formula, symmetry, case, method, remark, result
Al on Ru's site in a stack of amorphous HfO2 between Ru(0001) electrodes, -, "outermost electrode layer at interface 1, site coordinated by 1 Hf + 9 Ru, 10.5×10¹³ cm⁻²", LAK, one site in one model; only its sign was checked against measurements, Δφ_bn (positive if EWF rises) -0.06 eV
cubic nickel monoaluminide, Pm-3m, "freestanding 0.72 nm thick membrane with (100) surface orientation, made, 5 atomic layers, Al-terminated on both sides, ordered H adlayer of 6.1 atoms/nm² on the top surface", r2SCAN, not checked against measurements, [E(slab + n H) − E(slab) − (n/2) E(H2)]/n without ZPE -0.52 eV